Sr₃CaRh intermetallic (space group C222₁) by r2SCAN+rVV10 -> energy width ΔE of the hyperbolic window 0.00 eV, interband ε2 averaged over 800–2500 nm 29
CaMg₅Rh₆ intermetallic (space group Immm) by r²SCAN -> energy width ΔE of the hyperbolic window 0.00 eV, interband ε2 averaged over 800–2500 nm 23
BaLaZn₄ intermetallic (space group P6/mmm) by r²SCAN -> energy width ΔE of the hyperbolic window 0.00 eV, interband ε2 averaged over 800–2500 nm 32
TiNb₂Au intermetallic (space group P4mm) by r²SCAN -> energy width ΔE of the hyperbolic window 0.00 eV, interband ε2 averaged over 800–2500 nm 56